crystal	space group	theory	result
Ca3Cu2Au9	Immm	r²SCAN	interband ε2 (0.5 eV) 69; interband ε2 (0.75 eV) 68; interband ε2 (1 eV) 46; interband ε2 (1.25 eV) 29; interband ε2 (1.5 eV) 19; interband ε2 (2 eV) 11
SrPdAu4	F-43m	r²SCAN	interband ε2 (0.5 eV) 0.07; interband ε2 (0.75 eV) 9.8; interband ε2 (1 eV) 67; interband ε2 (1.25 eV) 59; interband ε2 (1.5 eV) 29; interband ε2 (2 eV) 12
Sc6Rh5Ir	Cmmm	r²SCAN	interband ε2 (3 eV) 6.1; interband ε2 (5 eV) 14
Hf3Rh4Al	P4/mmm	r²SCAN	interband ε2 (0.5 eV) 46; interband ε2 (0.75 eV) 36; interband ε2 (1 eV) 24; interband ε2 (1.25 eV) 20; interband ε2 (1.5 eV) 14; interband ε2 (2 eV) 9.1